We ran DFT (PBEsol) on a neutral v_{Na} center in O3-sodium cobalt oxide (R-3m) (28-atom cell, from the pure elements) and found that its formation energy is 1.5 eV.

When a neutral v_{N} center in anti-rutile dititanium nitride (24-atom cell, Ti-rich) is calculated with DFT (PBE), the formation energy is 0.3 eV.

We ran DFT (PBEsol) on a neutral Zn_{Te} center (site 1 of 3) in MgZn5S3Te3 (Pm) (24-atom cell, from the pure elements) and found that its formation energy is 3.1 eV.

When a neutral Cu_{i} center in Mo2Se3Te (P3m1) (24-atom cell, from the pure elements) is calculated with PBE+D3(BJ), the formation energy is 1.5 eV.

When a neutral Br_{Cl} center (site 1 of 3) in Tl5RbCl5Br (Pmmm) (24-atom cell, from the pure elements) is calculated with PET-OMat-S (machine-learned potential), the formation energy is 0.4 eV.

We ran DFT (PBEsol) on a neutral Mo vacancy in A15 Mo3Pt (Pm-3n) (32-atom cell, Pt-rich) and found that its formation energy is 2.4 eV.

We ran PET-MAD-S 1.6 (machine-learned potential) on a neutral W interstitial in W2C (Pbcn) (24-atom cell, W-rich) and found that its formation energy is 7.8 eV.

We ran r2SCAN meta-GGA on a neutral v_{Ti} center (site 2 of 2) in TiTaNbC3 (Pm) (24-atom cell, from the pure elements) (remark: doubtful: it includes the strain energy of another functional's geometry) and found that its formation energy is 6.1 eV.